With GGA-PBEsol, we obtain for scandium-doped ZrO2, antipolar orthorhombic phase (Pbca), 6.25% of cation sites doped, 1.56% of oxygen sites vacant as compensation (epitaxially strained to the (111) plane of the polar phase at 0% biaxial strain, in its own lowest-energy orientation, single Zr30Sc2O63 SQS) (remark: not checked against measurements) a total energy relative to the ferroelectric orthorhombic (Pca2_1) film of -7.8 meV per formula unit.

With HSE06 on r2SCAN+rVV10 geometries, we obtain for P42/nmc tetragonal Hf0.5Zr0.5O2, Ca on 3.12% of cation sites, compensating O vacancies on 1.56% of O sites (epitaxially strained to the (001) plane of the polar phase at 0% biaxial strain, in its own lowest-energy orientation, single Zr16Hf15CaO63 SQS) (remark: the same calculation in r2SCAN+rVV10 missed its lab check) a total energy relative to the ferroelectric orthorhombic (Pca2_1) film of 43.5 meV per formula unit.

With GGA-PBEsol, we obtain for Sr-doped polar orthorhombic ZrO2 (Pca2₁) with Sr on 3.12% of cation sites and charge-compensating vacancies on 1.56% of O sites (epitaxially strained to the (111) plane of the polar phase at 0% biaxial strain, in its own lowest-energy orientation, single Zr31SrO63 SQS) (remark: not checked against measurements) a total energy relative to the ferroelectric orthorhombic (Pca2_1) film of 0.0 meV per formula unit.

With LDA, we obtain for antipolar orthorhombic (Pbca) Hf0.5Zr0.5O2 with Ti on 6.25% of the cation sites (clamped to the polar phase's (111) plane at -3% biaxial strain, in its own lowest orientation, one quasi-random Hf15Zr15Ti2O64 cell) (remark: not checked against measurements) a total energy relative to the ferroelectric orthorhombic (Pca2_1) film of -26.2 meV per formula unit.

With LDA, we obtain for Al-doped polar orthorhombic HfO2 (Pca2₁) with Al on 6.25% of cation sites and charge-compensating vacancies on 1.56% of O sites (epitaxially strained to the (001) plane of the polar phase at -1% biaxial strain, in its own lowest-energy orientation, single Hf30Al2O63 SQS) (remark: not checked against measurements) a total energy relative to the ferroelectric orthorhombic (Pca2_1) film of 0.0 meV per formula unit.

With r²SCAN, we obtain for P42/nmc tetragonal HfO2, Mg on 3.12% of cation sites, compensating O vacancies on 1.56% of O sites (epitaxially strained to the (111) plane of the polar phase at -1% biaxial strain, in its own lowest-energy orientation, single Hf31MgO63 SQS) (remark: the same calculation in r2SCAN+rVV10 missed its lab check; the tetragonal cell is distorted, and is tetragonal only on average) a total energy relative to the ferroelectric orthorhombic (Pca2_1) film of 51.4 meV per formula unit.

Calculations on P42/nmc tetragonal HfO2, Ca on 3.12% of cation sites, compensating O vacancies on 1.56% of O sites (epitaxially strained to the (111) plane of the polar phase at +3% biaxial strain, in its own lowest-energy orientation, single Hf31CaO63 SQS) with r2SCAN+rVV10 (remark: this method missed its lab check; the tetragonal cell is distorted, and is tetragonal only on average) yield a total energy relative to the ferroelectric orthorhombic (Pca2_1) film of 14.4 meV per formula unit.

Calculations on vacancy-compensated Mg-doped Hf0.5Zr0.5O2 (monoclinic, P21/c) with 3.12% Mg on cation sites and 1.56% vacancies on O sites (epitaxially strained to the (001) plane of the polar phase at -1% biaxial strain, in its own lowest-energy orientation, single Zr16Hf15MgO63 SQS) with LDA (remark: not checked against measurements) yield a total energy relative to the ferroelectric orthorhombic (Pca2_1) film of -32.1 meV per formula unit.

Calculations on Ga-doped polar orthorhombic Hf0.5Zr0.5O2 (Pca2₁) with Ga on 6.25% of cation sites and charge-compensating vacancies on 1.56% of O sites (epitaxially strained to the (001) plane of the polar phase at +2% biaxial strain, in its own lowest-energy orientation, single Hf15Zr15Ga2O63 SQS) with HSE06 on r2SCAN+rVV10 geometries (remark: not checked against measurements) yield a total energy relative to the ferroelectric orthorhombic (Pca2_1) film of -11.5 meV per formula unit.

Calculations on ZrO2 (Pca2₁) doped with Ti at 6.25% of the cation sublattice (epitaxially strained to the (111) plane of the polar phase at -3% biaxial strain, in its own lowest-energy orientation, single Zr30Ti2O64 SQS) with GGA-PBEsol (remark: not checked against measurements) yield a total energy relative to the ferroelectric orthorhombic (Pca2_1) film of -0.8 meV per formula unit.

Calculations on monoclinic (P21/c) ZrO2 with Al on 6.25% of the cation sites and compensating vacancies on 1.56% of the O sites (clamped to the polar phase's (001) plane at -3% biaxial strain, in its own lowest orientation, one quasi-random Zr30Al2O63 cell) with LDA (remark: not checked against measurements) yield a total energy relative to the ferroelectric orthorhombic (Pca2_1) film of -19.2 meV per formula unit.

With r²SCAN, we obtain for yttrium-doped Hf0.5Zr0.5O2, antipolar orthorhombic phase (Pbca), 6.25% of cation sites doped, 1.56% of oxygen sites vacant as compensation (epitaxially strained to the (111) plane of the polar phase at +1% biaxial strain, in its own lowest-energy orientation, single Hf15Zr15Y2O63 SQS) (remark: not checked against measurements) a total energy relative to the ferroelectric orthorhombic (Pca2_1) film of -7.7 meV per formula unit.

Calculations on polar orthorhombic (Pca21) HfO2 (clamped to the polar phase's (101) plane at -3% biaxial strain, in its own lowest orientation) with HSE06 on r2SCAN+rVV10 geometries (remark: not checked against measurements) yield a total energy relative to the ferroelectric orthorhombic (Pca2_1) film of 0.0 meV per formula unit.

With GGA-PBEsol, we obtain for antipolar orthorhombic (Pbca) Hf0.5Zr0.5O2 with La on 6.25% of the cation sites and compensating vacancies on 1.56% of the O sites (clamped to the polar phase's (001) plane at +3% biaxial strain, in its own lowest orientation, one quasi-random Hf15Zr15La2O63 cell) (remark: not checked against measurements) a total energy relative to the ferroelectric orthorhombic (Pca2_1) film of -19.5 meV per formula unit.

Calculations on vacancy-compensated Ca-doped ZrO2 (monoclinic, P21/c) with 3.12% Ca on cation sites and 1.56% vacancies on O sites (epitaxially strained to the (111) plane of the polar phase at +1% biaxial strain, in its own lowest-energy orientation, single Zr31CaO63 SQS) with r²SCAN (remark: not checked against measurements) yield a total energy relative to the ferroelectric orthorhombic (Pca2_1) film of 23.4 meV per formula unit.

Calculations on the non-polar Pbcn phase of Hf0.5Zr0.5O2 with 6.25% of the cations replaced by Sc and 1.56% of the O sites vacant for charge compensation (epitaxially strained to the (001) plane of the polar phase at -2% biaxial strain, in its own lowest-energy orientation, single Hf15Zr15Sc2O63 SQS) with HSE06 on r2SCAN+rVV10 geometries (remark: not checked against measurements) yield a total energy relative to the ferroelectric orthorhombic (Pca2_1) film of 8.5 meV per formula unit.

Calculations on monoclinic HfO2 (P21/c) alloyed with Si at 6.25% of the metal sites (epitaxially strained to the (001) plane of the polar phase at 0% biaxial strain, in its own lowest-energy orientation, single Hf30Si2O64 SQS) with r2SCAN+rVV10 (remark: not checked against measurements) yield a total energy relative to the ferroelectric orthorhombic (Pca2_1) film of -18.6 meV per formula unit.

Calculations on gadolinium-doped Hf0.5Zr0.5O2, antipolar orthorhombic phase (Pbca), 6.25% of cation sites doped, 1.56% of oxygen sites vacant as compensation (epitaxially strained to the (001) plane of the polar phase at -3% biaxial strain, in its own lowest-energy orientation, single Hf15Zr15Gd2O63 SQS) with r2SCAN+rVV10 (remark: not checked against measurements) yield a total energy relative to the ferroelectric orthorhombic (Pca2_1) film of -85.1 meV per formula unit.

Calculations on Ce-doped tetragonal ZrO2 (P42/nmc) with 6.25% of the cation sites substituted (epitaxially strained to the (111) plane of the polar phase at -2% biaxial strain, in its own lowest-energy orientation, single Zr30Ce2O64 SQS) with r²SCAN (remark: the same calculation in r2SCAN+rVV10 missed its lab check; the tetragonal cell has distorted in this method) yield a total energy relative to the ferroelectric orthorhombic (Pca2_1) film of -2.5 meV per formula unit.

With r²SCAN, we obtain for orthorhombic antipolar HfO2 (space group No. 61, Pbca) containing titanium on 6.25% of its cation sites (epitaxially strained to the (111) plane of the polar phase at +1% biaxial strain, in its own lowest-energy orientation, single Hf30Ti2O64 SQS) (remark: not checked against measurements) a total energy relative to the ferroelectric orthorhombic (Pca2_1) film of -2.6 meV per formula unit.

Calculations on polar orthorhombic ZrO2 (space group Pca2₁) (pinned to the (111) surface mesh of the polar phase at 0% biaxial strain, own lowest-energy film orientation) with HSE06 on r2SCAN+rVV10 geometries (remark: not checked against measurements) yield a total energy relative to the ferroelectric orthorhombic (Pca2_1) film of 0.0 meV per formula unit.

Calculations on vacancy-compensated Sr-doped HfO2 (monoclinic, P21/c) with 3.12% Sr on cation sites and 1.56% vacancies on O sites (epitaxially strained to the (001) plane of the polar phase at +3% biaxial strain, in its own lowest-energy orientation, single Hf31SrO63 SQS) with HSE06 on r2SCAN+rVV10 geometries (remark: not checked against measurements) yield a total energy relative to the ferroelectric orthorhombic (Pca2_1) film of -109.5 meV per formula unit.

With HSE06 on r2SCAN+rVV10 geometries, we obtain for polar orthorhombic (Pca21) HfO2 with Ba on 3.12% of the cation sites and compensating vacancies on 1.56% of the O sites (clamped to the polar phase's (111) plane at +1% biaxial strain, in its own lowest orientation, one quasi-random Hf31BaO63 cell) (remark: not checked against measurements) a total energy relative to the ferroelectric orthorhombic (Pca2_1) film of 0.0 meV per formula unit.

With GGA-PBEsol, we obtain for Al-doped polar orthorhombic Hf0.5Zr0.5O2 (Pca2₁) with Al on 6.25% of cation sites and charge-compensating vacancies on 1.56% of O sites (epitaxially strained to the (001) plane of the polar phase at -1% biaxial strain, in its own lowest-energy orientation, single Hf15Zr15Al2O63 SQS) (remark: not checked against measurements) a total energy relative to the ferroelectric orthorhombic (Pca2_1) film of 0.0 meV per formula unit.